Task: estimate the r²SCAN result for the (111) surface of BiNb6W [Pm-3, cubic].
Answer: work function 3.64 eV

Task: estimate the r²SCAN result for the (100) surface of Fe3Pd4Sn4Ti4 [P-43m, cubic].
Answer: work function 4.05 eV